{"formula": "antifluorite Mg2Ge", "sg": "Fm-3m", "case": "(111) surface, 14.8 Å film", "xc": "rSCAN", "ionization potential [eV]": 3.41}
{"formula": "gallium aluminum arsenide (GaAlAs2)", "sg": "Pmn21", "case": "(100) facet, 8.1 Å film", "xc": "HSE06@PBE", "ionization potential [eV]": 5.56}